Calculated properties

PBEsol run on wurtzite aluminum arsenide (space group P6₃mc) finished: theoretical density = 3.691 g cm⁻³, lattice parameter a = 4.009 angstrom, c lattice constant = 6.588 angstrom, ⟨dNN⟩ (Al site, 4-fold coordination) = 2.460 angstrom [lab value: AlAs (zincblende, F-43m): density = 3.7 g/cm³ (298 K)]
rSCAN run on rhombohedral CoCu (space group R3̄m) finished: electronic density of states near the Fermi level (within about 0.2 eV) = 0.533 states/eV per atom, average Fermi velocity = 5.276 10⁵ m/s, spin polarization near the Fermi level = -48.70 %, largest atomic spin magnetic moment = 1.889 Bohr magnetons
PW91 run on Si6Ge5Sn (space group P3m1) (remark: doubtful: it includes the strain energy of another functional's geometry) finished: E_f = 0.1 eV/atom
PBE+D3(BJ) run on Mo3SnS5Se3 (space group P3m1), -3% uniaxial strain along [11-20] finished: lattice parameter a = 3.303 angstrom, c lattice constant = 24.48 angstrom, theoretical density = 5.886 g cm⁻³, mean distance to the closest neighbouring atom = 2.475 angstrom, distance from selenium to the closest atom in its first coordination shell = 2.518 angstrom, maximum distance from Se to its first-shell neighbors = 2.552 angstrom
PET-OMat-S (machine-learned potential) run on TaW2Mo2C5 (space group P3m1), at 6 GPa finished: volume per atom = 11 Å³/atom
PBE run on trigonal Cs₂AgCrCl₆ (space group P3̄m1), ε_[112̄0] = -2%, uniaxial finished: mean transverse strain ε_trans = 0.385 %
PBEsol run on orthorhombic Mn₂Fe₂N (space group Pmma) (remark: doubtful) finished: volume per atom = 10 Å³/atom
PBE run on AgMo3 (space group Pm-3m) finished: volume per atom = 16 Å³/atom
r²SCAN+rVV10 run on hexagonal ordered In₀.₅Ga₀.₅Se (space group P6₃mc) finished: volume per atom = 27 Å³/atom
PET-OMat-S (machine-learned potential) run on Pd3Ag3Sn2 (space group Pmm2) finished: E_f = -0.3 eV/atom
HSE06 run on orthorhombic neodymium oxybromide (NdOBr) (space group Cmme) finished: net spin moment = 0.0 Bohr magnetons per atom
LDA run on tetragonal Ta₃Mo (space group P4/mmm), biaxially strained by -0.75% in the (001) plane finished: volume per atom = 17 Å³/atom
GLLB-SC run on cubic cesium antimonide, ε_[110] = -2.4%, uniaxial finished: electron band mass = 0.42 mₑ
LAK run on rhombohedral GeSb₂S₄ (space group R3m), ε_[0001] = -0.5%, uniaxial finished: calculated minimum direct energy gap = 0.398 eV
r²SCAN run on orthorhombic IrCu₃Al₈ (space group C222), biaxially strained by +1% in the (001) plane (remark: doubtful) finished: ΔE vs. the undeformed cell = 1.858 meV atom⁻¹
PBE run on Ge3SSe5, sheet finished: electronic density of states near the Fermi level (within about 0.2 eV) = 0.219 states/eV per atom
PET-OMAD-S (machine-learned potential) run on GaAl2P3 (space group P3m1), -1.5% biaxial strain in the (11-20) plane, other dimensions held finished: ΔE vs. the undeformed cell = 5.735 meV atom⁻¹, mean biaxial stress (tension positive) = -3.109 GPa
PBE run on Zr3SiO8 (space group P2/m) finished: volume per atom = 12 Å³/atom
PBEsol run on hexagonal diamond tin (space group P6₃/mmc), biaxially strained by -2% in the (112̄0) plane finished: relative change in the (112̄0) interplanar spacing = 1.481 %
MACE-MPA-0 (machine-learned potential) run on orthorhombic W₂MoN₃ (space group Amm2), ε_biax = +2% in the (001) plane, all other strains zero finished: ΔE vs. the undeformed cell = 25.22 meV atom⁻¹, mean biaxial stress (tension positive) = 19.20 GPa
PBE run on trigonal Hf₂MoN₃ (space group P3̄m1) finished: volume per atom = 11 Å³/atom
r²SCAN run on TiWAl6 (space group C2/m) finished: ⟨dNN⟩ (W site, 12-fold coordination) = 2.784 angstrom
PBE0@PBE run on trigonal Ge₂Y₂Te₅ (space group P3̄m1), -1.5% axial strain along [11̄00] at fixed cross-section finished: calculated minimum direct energy gap = 1.859 eV
PBE+U run on cubic rubidium manganese fluoride, in the unit cell of KMnF₃ finished: net spin moment = 0.0 Bohr magnetons per atom